DFT results

the gas-phase protolysis Rh(C2H4)2(acac) + HBr → Rh(C2H4)2Br + Hacac, Hacac: acetylacetone (enol), acac: acetylacetonate by ωB97X-D3(BJ) -> activation entropy at 298 K and 1 bar (from separated reactants, singlet path) -139.8 J/(mol K), zero-point contribution to the activation enthalpy (from separated reactants, singlet path) -0.4 kJ/mol
gas-phase abstraction pathway from SiHCl3 + GeH3 to SiHCl2 + GeH3Cl by ωB97X-D3(BJ) -> activation entropy at 298 K and 1 bar (from separated reactants, doublet path) -116.2 J/(mol K), zero-point contribution to the activation enthalpy (from separated reactants, doublet path) 1.4 kJ/mol
gas-phase reaction Al(CH3)I2 → AlI + CH3I by PBE0-D3(BJ) (remark: the same calculation in ωB97M-V missed its lab check on main-group barriers) -> activation entropy at 298 K and 1 bar (one step) 4 J/(mol K)
the gas-phase protolysis In(CH3)3 + (CH3)3CNH2 → In((CH3)3CNH)(CH3)2 + CH4 by ωB97X-D3(BJ) -> activation entropy at 298 K and 1 bar (from separated reactants, singlet path) -185.6 J/(mol K), zero-point contribution to the activation enthalpy (from separated reactants, singlet path) -6.7 kJ/mol